- atomic F adsorbed on clean Ru(10$\bar{1}$0), surface coverage 1.09 /nm²: r2SCAN+rVV10 shortest bond from adsorbate F to surface Ru 2.11 Å
- amorphous InGaZnO4, O atom (bonded to 3 In and 1 Ga; 3.81 Å from the defect) at interstitial H (charge -1; as H on metal; nearest metals Zn at 1.7 Å, In at 1.9 Å, Zn at 2.4 Å, In at 3.1 Å and Ga at 3.5 Å): r²SCAN (remark: not checked against measurements; a learned potential made the glass; usually not the lowest form at this charge; without the cell's charged background, about 0.2 eV higher per unit of positive charge; with the core hole its sign may differ) initial-state O 1s binding-energy shift (relative to its element's mean in the defect-free film) -0.21 eV, initial-state O 1s binding-energy shift (relative to the same atom without the defect) -0.11 eV